Computed values

PET-OMAD-S (machine-learned potential) predicts that orthorhombic NbMo (space group #65) (+1.5% shear, axes [010] and [100]) has a strain energy of 0.482 meV atom⁻¹ and a shear stress of 0.614 GPa. GGA-PBE predicts that PbSrZr2O6 (space group Cm) has a shortest distance between lead and a neighbouring atom of 2.398 Å. GGA-PBEsol predicts that rhombohedral Mg$_{6}$ZnS$_{7}$ (space group #166) (-1% axial strain in the [0001] direction) has an average transverse strain of 0.232 %. GGA-PBEsol predicts that cubic zirconium oxysulfide has an arithmetic mean of the Voigt and Reuss shear moduli of 55.04 GPa, a polycrystalline Young's modulus (Hill) of 146.5 GPa, an elastic stiffness coefficient c$_{11}$ of 212.3 GPa, an elastic stiffness coefficient c$_{12}$ of 110.6 GPa and an elastic stiffness coefficient c$_{44}$ of 58.02 GPa. PW91 predicts that Pb2CuWO6 (space group I4/m) (+3% uniaxial strain along [001]) (remark: doubtful: the run may have ended in a false, metastable or unconverged electronic or spin state) has a net magnetization of 0.00 μB/atom. EAM (force field) predicts that MoTaW2 (space group P4/mmm) (remark: without LO-TO splitting) has a maximum zone-center phonon frequency (no LO-TO splitting) of 233 1/cm. PBE+U predicts that monoclinic RbTlV$_{2}$O$_{6}$ (space group #6) has a net magnetization of 0.00 μB/atom. GGA-PBE gives trigonal lanthanum yttrium oxide (space group #156) (+1% axial strain in the [11$\bar{2}$0] direction) a calculated E$_{gap}$ of 4.09 eV. r2SCAN meta-GGA gives rhombohedral PbGe$_{4}$Se$_{3}$Te$_{2}$ (space group #160) (biaxial ε$_{∥}$ = +2.4%, (0001) plane) an electron band mass of 0.25 m_0. MACE-MPA-0+D3(BJ) (machine-learned potential) gives CsSnClBr2 (space group P4/mmm) an elastic stiffness coefficient c$_{44}$ of 7.28 GPa. PW91 gives W3MoSi8 (space group P2/m) a DOS near E$_{F}$ (about ±0.4 eV) of 0.125 states/eV per atom. r2SCAN meta-GGA gives monoclinic PtRuNi$_{2}$Si$_{4}$ (space group #6) (biaxial ε$_{∥}$ = +1.6%, (001) plane) a volume per atom of 13.5 Å3/atom.